Se4 V3 in C2/m | r²SCAN | fraction of incident sunlight absorbed by an opaque specimen: 64 % | luminous transmittance T_lum for a 10 nm thin film: 44 % | width of the hyperbolic region: 0.00 eV | average imaginary part of the interband relative permittivity (800–2500 nm): 7.6
Ti3CoBe8 in R3m | r²SCAN | fraction of incident sunlight absorbed by an opaque specimen: 42 % | luminous transmittance T_lum for a 10 nm thin film: 18 % | width of the hyperbolic region: 0.00 eV | average imaginary part of the interband relative permittivity (800–2500 nm): 43
SrGaSb in Pnma | r2SCAN+rVV10 | fraction of incident sunlight absorbed by an opaque specimen: 55 % | luminous transmittance T_lum for a 10 nm thin film: 24 % | width of the hyperbolic region: 0.00 eV | average imaginary part of the interband relative permittivity (800–2500 nm): 12
Ba3 Mg4 Sn4 in Immm | r²SCAN | fraction of incident sunlight absorbed by an opaque specimen: 48 % | luminous transmittance T_lum for a 10 nm thin film: 14 % | width of the hyperbolic region: 0.00 eV | average imaginary part of the interband relative permittivity (800–2500 nm): 9.5
Hf1 In3 Te8 Y3 in R-3m | r2SCAN+rVV10 | fraction of incident sunlight absorbed by an opaque specimen: 64 % | luminous transmittance T_lum for a 10 nm thin film: 38 % | width of the hyperbolic region: 0.00 eV | average imaginary part of the interband relative permittivity (800–2500 nm): 1.2
Al1 Fe1 Ga1 in I4mm | r²SCAN | fraction of incident sunlight absorbed by an opaque specimen: 48 % | luminous transmittance T_lum for a 10 nm thin film: 19 % | average imaginary part of the interband relative permittivity (800–2500 nm): 16
S8 Ta4 Zr1 in P63/mmc | r²SCAN | fraction of incident sunlight absorbed by an opaque specimen: 62 % | luminous transmittance T_lum for a 10 nm thin film: 40 % | width of the hyperbolic region: 0.00 eV | average imaginary part of the interband relative permittivity (800–2500 nm): 7.7
FrHgAs in P63/mmc | r2SCAN+rVV10 | fraction of incident sunlight absorbed by an opaque specimen: 68 % | luminous transmittance T_lum for a 10 nm thin film: 47 % | width of the hyperbolic region: 0.00 eV | average imaginary part of the interband relative permittivity (800–2500 nm): 7.1